DFT results

formula, symmetry, case, functional, remark, substitution energy [eV]
TiW3Al2C2, P3m1, "Ta substituting for W (site 2 of 3), 1 in 12", PBE, doubtful: it includes the strain energy of another functional's geometry, -1.09
Cu₂GaInO₄, P-3m1, "cadmium-on-indium substitution, sublattice concentration 1/4", PBEsol, -, 1.92